First-principles data

When Ru4NbTaTi2 (space group #123) ((1,1) superlattice) is calculated with DFT-PBE, the N(E) within ~0.4 eV of E_F is 0.700 states/eV per atom.

We ran DFT-r2SCAN on PdPtGe2 (space group #26) and found that its N(E) within ~0.4 eV of E_F is 0.267 states/eV per atom.